InGaZnO4 in the amorphous state, O atom (bonded to 1 In and 2 Ga; 3.15 Å from the defect) at an O vacancy (charge 0; the missing O was bonded to 2 Ga and 1 Zn; nearest metals Ga at 1.6 Å, Ga at 1.6 Å, Zn at 2.0 Å, Zn at 3.8 Å and In at 3.8 Å); r2SCAN (remark: not checked against measurements; a learned potential made the glass; with the core hole its sign may differ); ΔE_B(O 1s, initial state) with respect to the pristine-film O average: 0.45 eV; initial-state ΔBE(O 1s) vs. the same atom without the defect: 0.10 eV
α-cristobalite SiO2(101) slab bearing 4.9 single silanols (≡Si-OH) per square nanometer of surface, band of the bend of OH bonded to Si (mixed with the Si-O stretch of OH bonded to Si; motion of the slab's own bonds; 2 modes per cell) at the reacting site after the step O-Hf(C5H5)(NMe2)2* → O-HfH(C5H5)(NMe2)* + MeN=CH2 (earlier: HfCp(NMe2)3 binds at O-H and loses NMe2 as HNMe2), cell area 1.6 nm²; r2SCAN+rVV10 (remark: not checked against measurements; the product may have lower forms); infrared intensity per cell for polarization perpendicular to the surface: 6.6 km/mol